Simulation summary

ordered In0.5Ga0.5P0.25As0.75 (Cm, no. 8), (010)-oriented surface, 4.1 Å thin film | GGA-PBEsol | electron affinity χ 3.68 eV
alpha-titanium (P6_3/mmc, no. 194), neutral H at an interstitial site (H_i), 36-atom supercell at +2.4% (0001) epitaxial strain | GGA-PBE | DOS near E_F (about ±0.4 eV) 1.272 states/eV per atom
VMoN2 (P-3m1, no. 164), (10-10)-oriented surface, 9.6 Å thin film | GGA-PBEsol | ⟨d_NN⟩ 2.023 Å | separation of the film's two opposite outermost atomic planes 8.463 Å | shortest interatomic distance 1.938 Å
ordered Ge0.25Si0.75O2 (P2/m, no. 10), neutral O self-interstitial (O_i), 48-atom supercell, elemental reference states | DFT-LDA (remark: doubtful: it includes the strain energy of another functional's geometry) | energy of formation 3.21 eV
CaCN2 (C2/m) | r²SCAN0 | calculated band-gap energy 5.76 eV
ordered InAs0.75P0.25 (P-43m, no. 215), Ge atom occupying a P lattice site (GeP), 1-in-4 replacement | DFT-LDA (remark: doubtful) | total spin moment per cell 0.110 μB | largest atomic spin magnetic moment 0.019 μB
Y3In2N5 (Immm, no. 71) | MACE-MPA-0 (machine-learned potential) | Voigt–Reuss–Hill shear modulus 92.90 GPa | Hill Young's modulus E_H 231.9 GPa | maximum zone-centre vibrational frequency of the computational cell 507.5 cm-1 | ν_VRH 0.248 | longitudinal sound velocity v_l (polycrystalline) 6.444 km/s | transverse sound velocity v_t of the polycrystalline aggregate 3.731 km/s
YScSi2O7 (C2, no. 5), neutral O self-interstitial (O_i), simulation box of 33 atoms | HSE | calculated maximum gap around the Fermi energy 5.681 eV | calculated highest occupied to lowest unoccupied eigenvalue gap 5.681 eV
InGaAlN3 (P3m1, no. 156), Hg atom occupying an Al lattice site (HgAl) (site 1 of 2), 1-in-6 replacement | GGA-PBEsol | lattice parameter along the a axis 3.296 Å | length of lattice vector c 16.16 Å | ⟨d⟩ from the doped site to its 4 NNs 2.268 Å | atomic volume change ΔΩ/Ω_0 2.513 %
CdSn2Te3 (P-3m1, no. 164), neutral antisite Sn on the Cd sublattice (SnCd), simulation box of 24 atoms | r²SCAN (remark: doubtful) | DOS near E_F (about ±0.4 eV) 0.142 states/eV per atom
CaSO4 (F-43m) | HSE06@PBE | calculated minimum direct band gap 6.683 eV
CuGaSSe (P3m1, no. 156), (11-20)-oriented surface, 7.7 Å thin film | r²SCAN+rVV10 | VBM depth below vacuum 5.29 eV
ordered Ta0.4Nb0.6N (P-6m2, no. 187), O atom occupying a N lattice site (ON) (site 3 of 3), O doping level: 20% | r²SCAN | DOS near E_F (about ±0.4 eV) 0.264 states/eV per atom
alpha-silicon nitride, S atom occupying a N lattice site (SN) (site 4 of 4), 1-in-16 replacement | mBJ | total spin moment per cell 1 μB | largest atomic spin magnetic moment 0.073 μB
1T-titanium diselenide, -3.6% biaxial strain in the (0001) plane | rev-vdW-DF2 | DOS near E_F (about ±0.4 eV) 0.351 states/eV per atom
K2PtS2 (C2/m, no. 12), Fe atom occupying a Pt lattice site (FePt), 1-in-7 replacement | DFT-LDA | substitution energy 0.99 eV